DFT results

| crystal | space group | functional | energy of formation [eV/atom] |
|---|---|---|---|
| V2O3F | C2/m | PBE+U | -2.67 |